Computed values

* wurtzite AlN (P63mc), Zr on Al's site next to a vacancy of N, charge 0, spin 1, about Cs symmetry, nucleus: N with 4 Al at 1.87 to 1.91 Å, 3.56 Å from the atom with the most spin, mean of 2 alike: HSE06 principal ¹⁴N hyperfine value (smallest in size) 7.59 MHz, principal ¹⁴N hyperfine value (middle in size) 7.61 MHz, principal ¹⁴N hyperfine value (largest in size) 11.8 MHz, core-polarization part of the isotropic ¹⁴N hyperfine coupling -1.18 MHz
* HfSiO4 (I41/amd), substitutional iron impurity at the hafnium site (Fe_{Hf}), net charge 0, spin quantum number 3, approx. C1 local symmetry: HSE06 (remark: the ground state is unsure) net spin on all the Fe atoms 4.36 electrons, net spin on all the Hf atoms -0.01 electrons, net spin on all the O atoms 1.64 electrons, net spin on all the Si atoms 0.01 electrons
* corundum (Al2O3), pair made of a substitutional yttrium impurity at the aluminum site and the oxygen vacancy (Y_{Al}–V_{O}), total magnetization (μB): 1 for q = +1, 0 for q = 0: DD-r2SCAN mass-weighted displacement ΔQ between the charge states (+1/0) 1.60 amu^½ Å, largest displacement of an atom between the charge states (+1/0) 0.18 Å
* hydroxylated m-HfO2(-111) with terminal and bridging OH coverages of 2.3 and 2.3 nm⁻², surface Hf atom (bonded to 6 O, and to Cl of the adsorbate; 2.0 Å below the adsorbate-free surface's top heavy atom; one of 3 alike) beside the adsorbed product of the step O-H* + WCl5 → O-WCl4* + HCl, coverage 0.76 × 10¹⁴ cm⁻²: r2SCAN ΔSCF on r2SCAN+rVV10 geometries (remark: its lab check passed, but had no case like this; its calibration, in a metal, may not carry over; the product may have lower forms; less sure for a transition metal in a compound) core-level Hf 4f7/2 binding energy (from the vacuum level of the adsorbate-free surface, calibrated to one measured line) 21.55 eV
* a-InGaZnO4 with 6.9 surface OH sites per nm², band of the scissor of CH2 bonded to C and Zn (one mode per cell) at the reacting site before the step O-H* + O-ZnEt* → (O)2Zn* + C2H6 (earlier: ZnEt2 binds at O-H and loses Et as C2H6), cell area 1.2 nm²: rev-vdW-DF2 (remark: not checked against measurements; one small patch, and a learned potential made the glass) infrared intensity (per cell, field normal to the surface) 0.3 km/mol
* a-InGaZnO (In:Ga:Zn = 4:2:3), In atom (bonded to 5 O; 3.79 Å from the defect) at an O vacancy holding one H (charge -1; as H on metal; the missing O was bonded to 2 In and 1 Ga; nearest metals In at 1.8 Å, In at 1.8 Å, Ga at 2.1 Å, In at 3.1 Å and Ga at 3.2 Å): HSE06 on r2SCAN geometries (remark: such values missed their lab check, which had only other elements; a learned potential made the glass; it may ionize in a larger cell; metals trap two of the electrons, and in HSE06 such forms are almost never as stable as charge +1) quadrupole coupling C_Q of ¹¹⁵In -302 MHz
* P21/c monoclinic phase of HfO2 with Mg dopants on 3.12% of cation sites and Nb co-dopants on 6.25%, fully relaxed Hf29Nb2MgO64 supercell, one special quasi-random structure: r2SCAN+rVV10 mean Born effective charge of Nb 6.16 e, mean Born effective charge of Hf 5.16 e, mean Born effective charge of Mg 2.39 e, mean Born effective charge of O -2.57 e
* WSi2 (I4/mmm), one C atom captured by the W monovacancy, vacancy creation plus C insertion beside 5 Si, CH4 dissociating to supply C and give off H2, removed W at the pure element's chemical potential: r2SCAN+rVV10 on rescaled r2SCAN geometries (remark: not checked against measurements; vacancy energies converge slowly with the cell's size in this crystal) solution energy (without zero-point energy) 7.31 eV, solution energy (with zero-point energy from r2SCAN) 6.76 eV
* transition-state structure for S diffusing into NiSi2(111) (Si termination), S coverage 2.0 atoms/nm², between the most stable surface site and the most stable subsurface site up to 2.58 Å deep: rev-vdW-DF2 (remark: the saddle leads to a state with a displaced host atom) height of S above the clean surface's top atoms -1.97 Å, distance from S to the nearest Si 2.20 Å, distance from S to the nearest Ni 2.24 Å, Bader charge of S -1.10 e
* bare Ru(10-10) following iodine adsorption, 13.1 × 10¹⁴ cm⁻² I added, reaction I(g) → I(surface), 0.92 nm² surface cell: rev-vdW-DF2//r2SCAN+rVV10 (remark: r2SCAN+rVV10 missed its lab check; a rebuilt layer, which a real surface needn't reach; its electronic state is in doubt; r2SCAN+rVV10's magnetism here may be an artefact) mean reaction energy (from zero up to this coverage) -2.33 eV
* NbSi2 (P6222), cadmium interstitial (Cd_{i}): RPBE on r2SCAN geometries (remark: not checked against measurements; it pushes an atom of Si off its site) solution energy (against bulk Cd) 5.32 eV
* adsorbate-free Pt (111) facet, C atom (bonded to H and 2 C, and to Pt of the surface; one of 5 alike) of intact adsorbed aniline, coverage 0.94 × 10¹⁴ cm⁻²: RPBE ΔSCF on r2SCAN+rVV10 geometries (remark: not checked against measurements) core-level C 1s binding-energy shift (relative to C bonded to H and 2 C in gaseous aniline, a mean over 5 such atoms, after adding the adsorbate-free surface's work function) 0.19 eV
* bare InP(110), S atom (in SH; bonded to H, and to In of the surface) of the adsorbed product of the step H2S → SH* + H* (H2S dissociates at a bond to H), coverage 0.68 per nm²: r2SCAN on r2SCAN+rVV10 geometries (remark: the product may have lower forms) Bader charge of S (ground state) -0.44 e, Bader charge of S (with the core hole, counting its charge) -0.28 e, adsorbate's gain of Bader electrons with the core hole (which overstates the charge transfer) 0.43
* diamond (C), pair made of substitutional boron and substitutional boron (B_{C}–B_{C}), trigonal D_3d center with net charge 0: r2SCAN mean distance from B to 3 C neighbours (for the other of the defect's two B) 1.532 Å, mean distance from B to 3 C neighbours (for one of the defect's two B) 1.532 Å, net spin moment 0 μB
* gas-phase dissociation Nb(O)H(OiPr)2⁻ → NbO(OiPr)2 + H⁻: ωB97M-V//ωB97X-D3(BJ) (remark: not checked against measurements) dissociation energy at 0 K 2.97 eV
* bare InAs(110), band of the symmetric Mo-O stretch of O bonded to In and Mo (one mode per cell) at the reacting site after the step MoO2Cl2 → MoO2Cl* + Cl*, 1.6 nm² cell: rev-vdW-DF2 (remark: the product may have lower forms) harmonic wavenumber 874 cm-1
* the reaction TaI5* → TaI4* + I* on Al-terminated Al3Ta(110) precovered with 17.2 Al per nm², 1.4 nm² cell: harmonic transition-state theory on RPBE//rev-vdW-DF2 (remark: may be too fast, as any rise to the separated fragments isn't counted) log10 of the reaction probability per collision from the gas (300 °C) -2.9
* bare Co(0001) following hydrogen adsorption, 6.3 × 10¹⁴ cm⁻² H added, removal of one surface atom as Co(g), 0.63 nm² surface cell: RPBE//r2SCAN+rVV10 (remark: not checked against measurements; an upper bound) removal energy (at the easiest site found, with any ligands taken from the surface) 5.62 eV
* amorphous Ga-Zn-O with Ga:Zn = 1:5, Zn atom (neighbours O at 1.98, 2.05 and 2.16 Å; H at 1.67 Å; nearest metal Zn at 2.85 Å; 1.67 Å from the defect) at interstitial H (charge -1; as H on metal; nearest metals Zn at 1.7 Å, Zn at 1.7 Å, Zn at 2.2 Å, Zn at 2.8 Å and Zn at 3.4 Å): LAK ΔSCF on r2SCAN geometries (remark: not checked against measurements; a learned potential made the glass; usually not the lowest form at this charge; without the cell's charged background, about 0.2 eV higher per unit of positive charge) core-level Zn 2p binding-energy shift (relative to its element's mean in the defect-free film) 0.19 eV
* cubic Y2O3, pair made of a substitutional calcium impurity at the yttrium site and a hydrogen interstitial (Ca_{Y}–H_{i}), charge -1, spin 1/2, on the Y site with 6 O at a mean 2.28 Å, about C1 symmetry, nucleus: O with 4 Y at 2.26 to 2.31 Å and 1 H at 2.51 Å, 2.51 Å from the atom with the most spin: DD-PBE0 on HSE06 geometries (remark: this charge is never the stable one) isotropic ¹⁷O hyperfine coupling a -15.2 MHz, axial ¹⁷O hyperfine coupling b (A∥ = a + 2b) -8.54 MHz, quadrupole coupling eQVzz/h of ¹⁷O -0.86 MHz, net spin on the atom (in its Voronoi cell) 0.048 electrons
* amorphous Ga-Zn-O with Ga:Zn = 1:2, Ga atom (neighbours O at 1.86, 1.88, 1.89, 2.01 and 2.04 Å; nearest metal Ga at 2.84 Å; 4.55 Å from the defect) at an O vacancy (charge +1; the missing O was bonded to 1 Ga and 2 Zn; nearest metals Ga at 1.6 Å, Zn at 1.9 Å, Zn at 2.1 Å, Ga at 2.9 Å and Zn at 3.4 Å): LAK on r2SCAN geometries (remark: not checked against measurements; a learned potential made the glass; the isotropic part lacks core polarization; this form is never the stable one in HSE06) isotropic ⁶⁹Ga hyperfine coupling 68.5 MHz, principal ⁶⁹Ga hyperfine value (smallest in size) 64.3 MHz, principal ⁶⁹Ga hyperfine value (middle in size) 64.4 MHz, principal ⁶⁹Ga hyperfine value (largest in size) 76.8 MHz
* 4H-SiC (P63mc), pair made of antisite carbon on the silicon sublattice and a substitutional magnesium impurity at the silicon site (C_{Si}–Mg_{Si}), global-minimum configuration found for each charge state: HSE06 (remark: the spin is unsure; not checked against measurements) relaxation volume (charge 0) 2.7 Å³, slope of the formation energy with tensile biaxial strain in the (001) plane (charge 0) -115 meV/%, slope of the formation energy with tensile strain under uniaxial stress along [100] (charge 0, minimum over orientations) -108 meV/%, slope of the formation energy with tensile strain under uniaxial stress along [100] (charge 0, maximum over orientations) 64 meV/%
* baddeleyite (ZrO2), pair made of a substitutional nitrogen impurity at the oxygen site and a substitutional niobium impurity at the zirconium site (N_{O}–Nb_{Zr}), charge +1, spin 1/2, on the O site with 3 Zr at a mean 2.09 Å, about C1 symmetry, nucleus: O with 1 Nb at 1.91 Å and 2 Zr at 2.18 to 2.26 Å, 2.66 Å from the atom with the most spin: DD-PBE0 on HSE06 geometries (remark: this charge is never the stable one) isotropic ¹⁷O hyperfine coupling a -14.4 MHz, axial ¹⁷O hyperfine coupling b (A∥ = a + 2b) -11.3 MHz, net spin on the atom (in its Voronoi cell) 0.067 electrons
* reaction Mo(CH2CHCH2)Cp(CO)2* → Mo(CH2CCH2)Cp(CO)2* + H* on Mo(321) precovered with 10.8 O per nm², surface cell area 1.67 nm²: optB88-vdW//rev-vdW-DF2 (remark: the same calculation in rev-vdW-DF2 missed its lab check on clean surfaces' barriers; an adsorbed state may be short-lived; it may split as it lands) activation barrier from the adsorbed reactant 1.32 eV
* amorphous In-Ga-O with In:Ga = 1:1, H atom (of a hydroxyl; nearest O at 1.004 and 1.64 Å; its O has Ga at 1.94 Å (which has 4 O), In at 2.28 Å (6 O), In at 2.40 Å (4 O)) at interstitial H (charge -1; as a hydroxyl; nearest metals Ga at 2.3 Å, Ga at 2.6 Å, In at 2.6 Å, Ga at 2.6 Å and In at 2.7 Å): HSE06 on r2SCAN geometries (remark: such values missed their lab check, which had only other elements; a learned potential made the glass; metals trap two of the electrons, and in HSE06 such forms are almost never as stable as charge +1; includes a lasting rearrangement of the glass) quadrupole coupling C_Q of ²H 0.181 MHz, field-gradient asymmetry η 0.07
* a-InGaZnO (In:Ga:Zn = 2:3:1), Zn atom (bonded to 4 O; 3.18 Å from the defect) at interstitial H (charge -1; as H on metal; nearest metals In at 1.9 Å, In at 2.0 Å, Ga at 2.7 Å, In at 3.1 Å and Zn at 3.2 Å): HSE06 on r2SCAN geometries (remark: such values missed their lab check; a learned potential made the glass; usually not the lowest form at this charge; includes a lasting rearrangement of the glass) quadrupole coupling C_Q of ⁶⁷Zn 20.6 MHz
* H interstitial near the amorphous La2O3/amorphous HfO2 interface, 1.2 Å inside a-La2O3 from interface 1, coordinated by 1 O (q = +1) or 3 La (q = -1): HSE06 (remark: one site in one model; a metastable level; includes a wider rearrangement of the stack; the H stays a proton, with its electrons on the stack's own atoms; not converged with the cell's size; this method missed its lab check) transition level above valence band of amorphous La2O3 (+1/0) 4.11 eV, transition level below conduction band of amorphous La2O3 (+1/0) 0.62 eV, transition level above valence band of amorphous HfO2 (+1/0) 4.80 eV, transition level below conduction band of amorphous HfO2 (+1/0) 0.76 eV, transition level above valence band of amorphous La2O3 (0/-1) 1.92 eV, transition level below conduction band of amorphous La2O3 (0/-1) 2.80 eV
* GaP, pair made of a substitutional cadmium impurity at the gallium site and a substitutional zinc impurity at the gallium site (Cd_{Ga}–Zn_{Ga}), global-minimum configuration found for each charge state: r2SCAN (remark: the pair may not be bound; not checked against measurements) lowest principal value of the elastic dipole (positive if it expands the crystal) (charge -2, Fermi level at the valence band top) 4.4 eV, middle principal value of the elastic dipole (positive if it expands the crystal) (charge -2, Fermi level at the valence band top) 4.4 eV, highest principal value of the elastic dipole (positive if it expands the crystal) (charge -2, Fermi level at the valence band top) 4.8 eV
* pseudomorphic Si0.5Ge0.5 on Si(001), Si atom (bonded to 2 Si at 2.38 Å and 1 Ge at 2.56 Å; 2.0 Å from the defect's centre; 0.7 Å into the Si from the interface) at a Si vacancy (charge -1; spin moment 1 μB; 0.7 Å into the Si0.5Ge0.5 from the interface) in a stack: PBEsol ΔSCF on HSE06 geometries (remark: atoms' shifts narrowly missed their lab check; one small model of the interface; the frozen core made Si's shifts 12% too large in test molecules) initial-state part of the Si 2p shift (relative to the same atom without the defect) 0.30 eV
* layered hexagonal AlN alloyed with Zn and Ti (8.33% and 8.33% of the cation sublattice, respectively), flat layers imposed, +3% biaxial strain relative to the wurtzite phase's (0001) plane, one Al40Zn4Ti4N48 SQS cell: r2SCAN+rVV10 volume per cation site 19.49 Å³, c/a ratio 1.334, mean in-plane stress (positive if tensile) -11.8 GPa
* ferroelectric Pca2_1 Hf0.5Zr0.5O2(001) film sandwiched between Ti-terminated TiN(111) electrodes under short-circuit conditions, 8 cation planes thick, ordered alloy, rock-salt TiN strained to fit the film, abrupt single-domain model, polarization counted from cubic fluorite, polarized from bottom to top, with one added H atom in the top electrode, one per 79 Å², neutral cell: r2SCAN+rVV10 (remark: not checked against measurements; the film became distorted at an interface) distance from the added H to the nearest Ti (after relaxation) 1.74 Å, distance from the added H to the nearest N (after relaxation) 1.90 Å
* Ti substituting for Cu in amorphous Cu50Ta50, sample mean, one value per site: r2SCAN (remark: not checked against measurements; a learned potential made the glass; only 1 site gave a value; sites were chosen for an easy hop of the host's atom) binding energy to a neighbouring Cu vacancy (positive if they attract) -0.16 eV